compound, case, method, remark, result
N diffusion along the Σ9 (114)[1-10] symmetric tilt grain boundary in bcc Mo, -, RPBE, the same calculation in r2SCAN missed its lab check, "relative energy of substitutional N, referenced to the most stable N state there 1.41 eV; energy difference between interstitial N and the most stable state of N there 0.00 eV"
bare AlN(10-10), "ordered monolayer of the amine C18H39N (R-NH2 → RNH2*, R = octadecyl), 4.32 molecules per nm², 2 per cell", r2SCAN+rVV10 on rev-vdW-DF2 geometries, "not checked against measurements; protons moved, so the layer isn't quite the equation's product", "ΔE_rxn per molecule (vs uncoated surface + gas, negative if favourable) -4.05 eV"